Cd3 Mg2 Se3 Te2 (Cm), neutral antisite cadmium on the tellurium sublattice (Cd_Te) (next to 1 Cd and 3 Mg), pure-element reservoirs, 30-atom supercell
functional: r²SCAN+D3(BJ)
remark: doubtful: it includes the strain energy of another functional's geometry
E_f: 4.30 eV